Computed values

- CoGa2S4 in I-4: r2SCAN and PBEsol+U elastic constant (C16) 0.1 GPa
- Ba2BiInS5 in Cmc2_1: r2SCAN+rVV10 and r2SCAN elastic constant (C11) 95.0 GPa, elastic constant (C12) 29.5 GPa, elastic constant (C13) 38.5 GPa, elastic constant (C22) 62.9 GPa, elastic constant (C23) 33.6 GPa, elastic constant (C33) 61.4 GPa
- CuAu-ordered GaAlN2: r²SCAN elastic constant (C11) 407 GPa, elastic constant (C12) 50.1 GPa, elastic constant (C13) 158 GPa, elastic constant (C33) 293 GPa, elastic constant (C44) 175 GPa, elastic constant (C66) 70.7 GPa
- AgZnGaS3 in Cm: r²SCAN elastic constant (C11) 120 GPa, elastic constant (C12) 41.0 GPa, elastic constant (C13) 56.2 GPa, elastic constant (C22) 110 GPa, elastic constant (C23) 53.8 GPa, elastic constant (C33) 112 GPa
- Ba2ZrTiN4 in P4mm: r²SCAN elastic constant (C11) 175 GPa, elastic constant (C12) 122 GPa, elastic constant (C13) 71.9 GPa, elastic constant (C33) 127 GPa, elastic constant (C44) 36.6 GPa, elastic constant (C66) 114 GPa
- MgCdO2 in R3m: r²SCAN elastic constant (C11) 155 GPa, elastic constant (C12) 79.4 GPa, elastic constant (C13) 81.5 GPa, elastic constant (C33) 220 GPa, elastic constant (C44) 22.6 GPa, elastic constant (C14) -15.2 GPa
- Al2Te5 in Cmc2_1: r2SCAN+rVV10 and r2SCAN elastic constant (C11) 68.0 GPa, elastic constant (C12) 13.6 GPa, elastic constant (C13) 9.3 GPa, elastic constant (C22) 31.3 GPa, elastic constant (C23) 8.0 GPa, elastic constant (C33) 24.7 GPa
- LiAlSe2 in Pna2_1: r²SCAN elastic constant (C44) 20.6 GPa, elastic constant (C55) 15.7 GPa, elastic constant (C66) 22.6 GPa
- SrSnTeO6 in P312: r²SCAN elastic constant (C11) 229 GPa, elastic constant (C12) 109 GPa, elastic constant (C13) 53.0 GPa, elastic constant (C33) 104 GPa, elastic constant (C44) 41.3 GPa, elastic constant (C15) -14.9 GPa
- Ag4CdGe2S7 in Cc: r²SCAN elastic constant (C44) 13.1 GPa, elastic constant (C55) 19.6 GPa, elastic constant (C66) 12.8 GPa, elastic constant (C15) 4.6 GPa, elastic constant (C25) -2.5 GPa, elastic constant (C35) 5.1 GPa
- Ag2SbBS4 in Pmn2_1: r²SCAN elastic constant (C44) 6.0 GPa, elastic constant (C55) 21.8 GPa, elastic constant (C66) 14.4 GPa
- wurtzite MgSe in P6_3mc: r2SCAN+rVV10 and r2SCAN elastic constant (C11) 75.3 GPa, elastic constant (C12) 42.9 GPa, elastic constant (C13) 36.4 GPa, elastic constant (C33) 77.1 GPa, elastic constant (C44) 15.4 GPa
- Ga2Se2S in Cc: r²SCAN elastic constant (C44) 22.5 GPa, elastic constant (C55) 21.4 GPa, elastic constant (C66) 22.6 GPa, elastic constant (C15) -3.9 GPa, elastic constant (C25) 0.1 GPa, elastic constant (C35) -5.6 GPa
- MgZnO2 in Pna2_1: r²SCAN elastic constant (C44) 47.0 GPa, elastic constant (C55) 46.4 GPa, elastic constant (C66) 44.6 GPa
- Na3Gd(CO3)3 in Ama2: r2SCAN and HSE06 elastic constant (C44) 34.5 GPa, elastic constant (C55) 29.2 GPa, elastic constant (C66) 28.4 GPa
- RbGeB3O7 in Pna21: r²SCAN elastic constant (C44) 32.9 GPa, elastic constant (C55) 10.5 GPa, elastic constant (C66) 28.4 GPa
- AgScTe2 in R3m: r2SCAN+rVV10 and r2SCAN elastic constant (C11) 74.9 GPa, elastic constant (C12) 33.4 GPa, elastic constant (C13) 44.2 GPa, elastic constant (C33) 105 GPa, elastic constant (C44) 9.3 GPa, elastic constant (C14) -3.6 GPa
- TiPtSi in F-43m: r²SCAN elastic constant (C11) 251 GPa, elastic constant (C12) 145 GPa, elastic constant (C44) 100 GPa
- chalcopyrite ZnGeAs2: r²SCAN elastic constant (C11) 110 GPa, elastic constant (C12) 49.4 GPa, elastic constant (C13) 50.2 GPa, elastic constant (C33) 110 GPa, elastic constant (C44) 57.1 GPa, elastic constant (C66) 55.9 GPa
- Sr2SnSeS3 in Ama2: r2SCAN+rVV10 and r2SCAN elastic constant (C11) 53.0 GPa, elastic constant (C12) 24.1 GPa, elastic constant (C13) 32.3 GPa, elastic constant (C22) 47.0 GPa, elastic constant (C23) 12.6 GPa, elastic constant (C33) 76.8 GPa
- Zn4TeSe3 in P-43m: r2SCAN+rVV10 and r2SCAN elastic constant (C11) 86.6 GPa, elastic constant (C12) 51.6 GPa, elastic constant (C44) 38.9 GPa
- Ag2CdGeTe2Se2 in C2: r2SCAN+rVV10 and r2SCAN elastic constant (C11) 51.9 GPa, elastic constant (C12) 35.0 GPa, elastic constant (C13) 32.1 GPa, elastic constant (C22) 54.7 GPa, elastic constant (C23) 41.6 GPa, elastic constant (C33) 67.0 GPa
- Sr2ScGaSe5 in Cmc2_1: r2SCAN+rVV10 and r2SCAN elastic constant (C11) 109 GPa, elastic constant (C12) 25.0 GPa, elastic constant (C13) 31.5 GPa, elastic constant (C22) 67.8 GPa, elastic constant (C23) 35.8 GPa, elastic constant (C33) 69.7 GPa
- SrLaFeRuO6 in Pc: r2SCAN+U and HSE06 elastic constant (C46) -1.5 GPa